## LiAgFeNbO₅ in #5
r²SCAN results
E(lowest collinear) − E(spin spiral): 10.3 meV per magnetic atom
magnitude of the spin-spiral wave vector q: 261 ° per nm
real-space periodicity of the spiral magnetic order: 14 Å
spin-spiral turn angle between the closest neighbors that turn, measured from collinear alignment: 56 degrees

## Cu2Co3O5 in P3m1
r²SCAN results
E(lowest collinear) − E(spin spiral): 1.3 meV per magnetic atom
magnitude of the spin-spiral wave vector q: 843 ° per nm
real-space periodicity of the spiral magnetic order: 4 Å
spin-spiral turn angle between the closest neighbors that turn, measured from collinear alignment: 60 degrees

## Co7Ir in Fm-3m
r²SCAN results
E(lowest collinear) − E(spin spiral): 0.0 meV per magnetic atom
fraction of the spin-twist energy cost canceled by competing exchange interactions: 20 %
spin-spiral turn angle between the closest neighbors that turn, measured from collinear alignment: 0.00 degrees
magnitude of the spin-spiral wave vector q: 0 ° per nm

## Mg₅VO₆ in #164
r2SCAN+U results
E(lowest collinear) − E(spin spiral): 10.3 meV per magnetic atom
magnitude of the spin-spiral wave vector q: 806 ° per nm
real-space periodicity of the spiral magnetic order: 4 Å
spin-spiral turn angle between the closest neighbors that turn, measured from collinear alignment: 60 degrees

## Ca₂Mg₃CdNiS₇ in #160
r²SCAN results
E(lowest collinear) − E(spin spiral): 1.7 meV per magnetic atom
magnitude of the spin-spiral wave vector q: 258 ° per nm
real-space periodicity of the spiral magnetic order: 14 Å
spin-spiral turn angle between the closest neighbors that turn, measured from collinear alignment: 83 degrees

## RbGdCdSe₃ in #63
r2SCAN+rVV10 results
E(lowest collinear) − E(spin spiral): 0.0 meV per magnetic atom
spin-spiral turn angle between the closest neighbors that turn, measured from collinear alignment: 0.00 degrees
magnitude of the spin-spiral wave vector q: 0 ° per nm

## YMnCoSi₂ in #129
r²SCAN results
E(lowest collinear) − E(spin spiral): 0.0 meV per magnetic atom
magnitude of the spin-spiral wave vector q: 0 ° per nm
spin-spiral turn angle between the closest neighbors that turn, measured from collinear alignment: 0.00 degrees
fraction of the spin-twist energy cost canceled by competing exchange interactions: 50 %

## Mn2IrPtAlSi in P21/m
r²SCAN results
E(lowest collinear) − E(spin spiral): 0.0 meV per magnetic atom
magnitude of the spin-spiral wave vector q: 0 ° per nm
spin-spiral turn angle between the closest neighbors that turn, measured from collinear alignment: 0.00 degrees
fraction of the spin-twist energy cost canceled by competing exchange interactions: 30 %